First-principles data

[PBEsol ΔSCF on r2SCAN geometries] amorphous Al2O3 between Mo(110) electrodes, mean line of the regular Al atoms 3 to 5.5 Å from the metal in the amorphous Al2O3 in a stack (remark: one small model of the interface; the stack has a lower, rebuilt form; the oxide's binding energies are probably too high): Al 2p CEBE (zero at EF, scale calibrated to one measured line) = 75.22 eV
[HSE06 hybrid DFT] V_O with added Se near the a-Al2O3/a-InGaZnO4 interface, 0.2 Å into the amorphous InGaZnO4 from interface 1 (remark: one site in one model; a lower structure may be missing; its depth differs with its charge; not checked against measurements): dissociation energy for release of a free Se atom, defect charge q = +2 in both initial and final states = 1.31 eV
[HSE06 hybrid DFT] GaAs, arsenic-site nitrogen paired with gallium-site tin, in its lowest form at each charge (remark: the pair may not be bound): (+1/0) level relative to the valence band maximum = 1.00 eV, pressure derivative of the (+1/0) level position above the valence-band maximum = 21 meV/GPa, d(EC − ET)/dp, +1/0 level = 97 meV/GPa
[harmonic transition-state theory on r2SCAN+rVV10//rev-vdW-DF2] bond scission CH3* → CH2* + H* on Ni/Si-terminated NiSi(111) bearing 5.2 coadsorbed CH3 per nm², 1.16 nm² cell (remark: the same calculation in rev-vdW-DF2 missed its lab check on clean surfaces' barriers; the layer rearranges into a higher form than its reference, and a lower one may exist): log10 of the backward rate constant in site⁻¹ s⁻¹ at 300 °C and unit coverages = 8.7
[ωB97M-V/SMD//B3LYP-D4] Al(OH)2(H2O)-NHAl(OH)2(H2O) in water, before any attack on the bond shown by the dash: Wiberg bond order between the central Al and the leaving N = 0.43, charge of the central Al in Knizia's intrinsic atomic orbital scheme = 1.55 e, IAO-derived partial atomic charge on the N being displaced = -1.07 e, E_HOMO = -10.821 eV, ε_LUMO (orbital may be diffuse) = 0.446 eV
[r2SCAN with HSE06 band edges] cubic InAl3As4 (P-43m), arsenic-site silicon, an ordered alloy, with the pure elements as reservoirs (remark: not checked against measurements): ΔHf (EF = E_VBM + Eg/2) = 1.74 eV, equilibrium charge state for a mid-gap Fermi level = -1 e
[r2SCAN+rVV10] (101)-oriented alpha-cristobalite SiO2 with 4.9 Q3 Si-OH surface sites per nm², band of the antisymmetric Si-O stretch of O bonded to two Si (one mode per cell) at the reacting site after the step O-H* + SiMe3(OMe) → O-SiMe2(OMe)* + CH4, 1.6 nm² cell (remark: the product may have lower forms): mean bond distance of the stretching bonds = 1.609 Å, axial component of the bond's Cartesian interatomic force constant = 27.4 eV/Å²
[r2SCAN ΔSCF on r2SCAN+rVV10 geometries] hydroxyl-covered α-Al2O3(0001) bearing 5.1 bridging and 5.1 terminal OH per nm², O atom (bonded to H and C; accepting an H bond from O, donating an H bond to O) of intact adsorbed acetic acid, coverage 0.73 per nm² (remark: a bond of the surface opens): O 1s core-level binding energy (CLBE, from the surface's pre-adsorption vacuum level, aligned to one measured peak) = 539.99 eV, O 1s CLS relative to the substrate component = 3.47 eV, initial-state contribution to the O 1s core-level shift relative to the substrate peak = 2.82 eV, core-hole screening contribution to the O 1s BE shift relative to the substrate signal = 0.65 eV
[harmonic transition-state theory on RPBE//rev-vdW-DF2] reaction H2* + I* → HI* + H* on Sc/Si-terminated ScSi(010) (axes c < a < b): 200 °C forward rate constant per site at unit coverages, log10(k/s⁻¹) = -9.2, 300 °C forward rate constant per site at unit coverages, log10(k/s⁻¹) = -5.7, 400 °C forward rate constant per site at unit coverages, log10(k/s⁻¹) = -3.2, log10 of the backward rate constant in site⁻¹ s⁻¹ at 300 °C and unit coverages = 11.6
[rev-vdW-DF2] bare monoclinic ZrO2(-111), band of the Mo-O stretch of O bonded to Mo and two Zr (one mode per cell) at the reacting site after the step MoO2Cl2 → MoO2Cl* + Cl*, 1.3 nm² cell (remark: the product may have lower forms): mean bond distance of the stretching bonds = 1.848 Å
[harmonic transition-state theory on optB88-vdW//rev-vdW-DF2] Al(CH3)2ClI* → Al(CH3)2Cl* + I* on the Al-terminated D0₂₃ ZrAl3(110) surface (remark: the same calculation in rev-vdW-DF2 missed its lab check on barriers; the saddle is mainly another motion than the bond's breaking): log10(kf/s⁻¹) at 200 °C = 8.6, log10(kf/s⁻¹) at 300 °C = 9.3, log10(kf/s⁻¹) at 400 °C = 9.9, log10 of the backward rate constant in site⁻¹ s⁻¹ at 300 °C and unit coverages = 6.0
[ωB97M-V/SMD//B3LYP-D4] solution reaction HCl + Hf(OH)3(NHHf(OH)3) → Hf(OH)3(NH2) + HfCl(OH)3 (solvent: water), undissociated molecules at 1 mol/L in pure water, no explicit solvent (remark: checked against only a few measurements): ΔG at 25 °C = -106.3 kJ/mol
[r2SCAN meta-GGA] amorphous In-Ga-Zn oxide (In:Ga:Zn = 3:1:1), Zn atom (bonded to 4 O; 3.17 Å from the defect) at an O vacancy (charge 0; the missing O was bonded to 2 In and 2 Zn; nearest metals In at 1.6 Å, In at 1.8 Å, Zn at 2.3 Å, Zn at 2.5 Å and Zn at 3.2 Å) (remark: such values missed their lab check; a learned potential made the glass; includes a lasting rearrangement of the glass): electric quadrupole interaction constant C_Q(⁶⁷Zn) = 18.3 MHz, electric field gradient asymmetry parameter = 0.23
[HISS] O vacancy near the interface of HfO2/SiO2 on Si(001) (model 2), 0.3 Å into the amorphous HfO2 from interface 3, the second interface of SiO2 with HfO2, at a site bonded to 3 Hf (remark: one site in one model; one charge is only metastable; the glass itself may hold the carrier; the defect moves or rebonds away from this site; not converged with the cell's size; a lower structure may be missing; the same calculation in HSE06 missed its lab check): thermodynamic transition level ε(+2/0) relative to the Si valence band maximum = 2.10 eV
[r2SCAN meta-GGA] bixbyite Y2O3, yttrium-site silicon paired with a vacant oxygen site, charge +1, on the Y site with 6 O at 2.25 to 2.33 Å, atom: O with 1 Si at 1.73 Å and 3 Y at 2.37 to 2.51 Å, 1.7 Å from the defect: O Bader charge q (ground state) = -1.59 e, Δq_Bader(O) relative to the pristine bulk = -0.12 e
[r2SCAN meta-GGA] amorphous In-Zn oxide (In:Zn = 1:1), Zn atom (bonded to 4 O at 1.86 to 2.02 Å), defect-free, quenched sample 7 (remark: such values missed their lab check; a learned potential made the glass): electric quadrupole interaction constant C_Q(⁶⁷Zn) = 25.6 MHz, electric field gradient asymmetry parameter = 0.77